formula	symmetry	system	functional	result
NiPd3Sn6	#14	-	r2SCAN meta-GGA	⟨V_Bader⟩(Ni) 14.9 Å^3; ⟨V_Bader⟩(Pd) 20.1 Å^3; ⟨V_Bader⟩(Sn) 21.9 Å^3
In4GaSn4	P2/m	119Sn Mössbauer spectrum	r2SCAN meta-GGA	mean isomer shift δ with respect to CaSnO3 or SnO2 2.53 mm/s
C4H6N2O	Fdd2	-	r2SCAN+rVV10	⟨V_Bader⟩(C) 9.6 Å^3; ⟨V_Bader⟩(H) 5.2 Å^3; ⟨V_Bader⟩(O) 17.5 Å^3; ⟨V_Bader⟩(N) 13.3 Å^3
Mn3Pd6Zn	P-1	-	r2SCAN meta-GGA	number of electrons in occupied 3d states per Mn atom 5.4; mean energy of the filled manganese 3d states measured from the Fermi level -3.18 eV; number of electrons in occupied 4d states per Pd atom 9.4; mean energy of the filled palladium 4d states measured from the Fermi level -2.88 eV; number of electrons in occupied 3d states per Zn atom 10; mean energy of the filled zinc 3d states measured from the Fermi level -7.12 eV
NiSnF6·6H2O	#148	-	r2SCAN+U+rVV10	formation energy per atom -1.57 eV/atom
Ca2Pd3Ga2	#12	-	r2SCAN meta-GGA	Re εr at 633 nm wavelength -5.3; ε2 at 633 nm 10
Zn2GeSiN4	#121	-	r2SCAN meta-GGA	pressure derivative of the band gap 35.5 meV/GPa; calculated slope of Eg versus the natural logarithm of volume -7.31 eV; calculated rate of change of the minimum vertical gap with the natural logarithm of volume -6.92 eV; bulk modulus 206 GPa
KNb2Cl11	P-1	-	r2SCAN+rVV10	C44 7.6 GPa; C55 8.1 GPa; C66 2.3 GPa; C14 -2.3 GPa; C15 0.8 GPa; C16 0.7 GPa
Pt2Zn3Sn2	P63/mmc	-	r2SCAN meta-GGA	⟨V_Bader⟩(Pt) 23.0 Å^3; ⟨V_Bader⟩(Zn) 13.5 Å^3; ⟨V_Bader⟩(Sn) 20.4 Å^3
LaAu2Zn	#63	-	r2SCAN meta-GGA	plasma frequency ωp 4.25 eV; √⟨v_F²⟩ 4.82 ×10⁵ m/s; bulk resistivity × electron mean free path 14.2 ×10⁻¹⁶ Ω m²; ωp,min 3.99 eV; plasma frequency along the direction where it is highest 4.49 eV; figure of merit ρλ along the optimal transport axis 12.8 ×10⁻¹⁶ Ω m²
Pr5B2C5	P4/ncc	-	r2SCAN meta-GGA	Re εr at 633 nm wavelength 4.2; ε2 at 633 nm 9.2
KNiBr4	#2	-	r2SCAN+U+rVV10	site-projected magnetic moment of Ni 1.45 μ_B